Relaxed structures from a DFT study of perovskite SrZrO3 with 1 W for Zr and 1 Sr vacancy in 8 formula units; lowest arrangement found, stress-free

They can include metastable forms, forms that only their symmetry keeps from distorting, and reference structures, such as a clean host or a free molecule. Many lattices were held, and may come from another functional. Learned potentials proposed many of the starting structures, and made any amorphous part.

A crystal, started in the perovskite structure (24 O, 7 Sr, 1 W and 7 Zr atoms), relaxed in PBEsol with the lattice free:
39
Lattice="8.1642 -0.0191 0.0222 -0.0191 8.1257 0.0156 0.0222 0.0156 8.1132" pbc="T T T"
O 2.386 2.247 0.038
O 1.772 5.682 0.03
O 6.393 6.261 0.04
O 5.934 1.702 0.139
O 1.896 0.019 1.69
O 4.087 6.353 1.716
O 8.048 2.155 1.763
O 5.929 3.924 1.766
W 6.114 1.985 2.047
Zr 1.957 2.059 2.047
Zr 2.025 6.046 2.065
Zr 6.103 6.035 2.071
O 6.325 0.1 2.318
O 4.224 1.824 2.251
O 2.463 4.032 2.269
O 8.135 6.089 2.263
O 6.261 2.256 3.934
O 1.938 1.625 4.055
Sr 4.143 3.917 4.092
O 5.642 5.919 4.064
O 2.278 6.465 4.074
Sr 0.124 7.933 4.083
Sr 4.129 8.078 4.12
O 6.413 0.009 5.761
O 4.151 1.752 5.884
O 2.488 4.045 5.903
O 8.163 5.969 5.953
Zr 2.026 2.049 6.084
Zr 6.181 2.026 6.056
Zr 2.033 6.048 6.084
Zr 6.112 6.073 6.079
O 5.882 4.032 6.42
O 4.087 6.387 6.44
O 0.017 2.196 6.517
O 1.853 8.123 6.455
Sr 3.926 0.087 8.101
Sr 8.013 4.144 8.081
Sr 3.965 4.197 8.107
Sr 8.154 8.089 8.128

A crystal, started in the perovskite structure (24 O, 7 Sr, 1 W and 7 Zr atoms), relaxed in r2SCAN+rVV10 with the lattice free:
39
Lattice="8.1813 -0.0099 0.0205 -0.0099 8.1417 0.0162 0.0205 0.0162 8.1334" pbc="T T T"
O 2.371 2.254 0.039
O 1.79 5.713 0.03
O 6.408 6.28 0.041
O 5.948 1.726 0.143
O 1.898 0.021 1.706
O 4.106 6.357 1.73
O 8.06 2.165 1.77
O 5.942 3.932 1.777
W 6.127 1.998 2.049
Zr 1.959 2.066 2.055
Zr 2.035 6.061 2.072
Zr 6.127 6.05 2.076
O 4.24 1.833 2.249
O 6.339 0.113 2.31
O 2.461 4.041 2.27
O 8.159 6.094 2.266
O 6.275 2.258 3.938
O 1.944 1.637 4.064
Sr 4.15 3.949 4.102
O 5.678 5.951 4.073
O 2.297 6.469 4.083
Sr 0.123 7.961 4.094
Sr 4.143 8.101 4.128
O 6.426 0.019 5.796
O 4.159 1.765 5.906
O 2.488 4.056 5.922
O 8.187 5.979 5.965
Zr 6.196 2.043 6.067
Zr 2.03 2.057 6.096
Zr 2.042 6.064 6.098
Zr 6.136 6.09 6.095
O 5.893 4.048 6.43
O 4.104 6.398 6.443
O 0.016 2.202 6.52
O 1.86 8.142 6.457
Sr 3.946 0.084 8.119
Sr 3.984 4.198 8.13
Sr 8.052 4.157 8.104
Sr 8.176 8.118 8.147

A crystal, started in the perovskite structure (24 O, 7 Sr, 1 W and 7 Zr atoms), relaxed in LDA with the lattice free:
39
Lattice="8.1001 -0.0219 0.0214 -0.0219 8.0554 0.0164 0.0214 0.0164 8.0441" pbc="T T T"
O 2.39 2.232 0.038
O 1.75 5.615 0.03
O 6.343 6.21 0.038
O 5.885 1.66 0.132
O 1.865 0.018 1.663
O 7.985 2.143 1.734
O 5.867 3.887 1.736
O 4.049 6.32 1.689
Zr 1.946 2.042 2.028
W 6.067 1.965 2.028
Zr 2.009 5.992 2.048
Zr 6.047 5.985 2.055
O 4.185 1.789 2.236
O 8.067 6.023 2.246
O 6.288 0.09 2.316
O 2.472 3.998 2.254
O 6.212 2.246 3.903
O 1.924 1.598 4.022
O 5.566 5.85 4.028
O 2.256 6.428 4.04
Sr 0.128 7.861 4.044
Sr 4.12 3.857 4.061
Sr 4.101 8.007 4.084
O 6.372 0.005 5.682
O 4.116 1.723 5.83
O 2.49 4.011 5.849
O 8.094 5.909 5.899
Zr 2.007 2.034 6.035
Zr 6.133 2.004 6.011
Zr 2.016 5.997 6.033
Zr 6.057 6.021 6.023
O 5.824 3.995 6.377
O 4.05 6.349 6.397
O 1.824 8.053 6.416
O 0.016 2.183 6.489
Sr 3.886 0.1 8.031
Sr 7.934 4.12 8.018
Sr 3.93 4.176 8.039
Sr 8.079 8.023 8.063
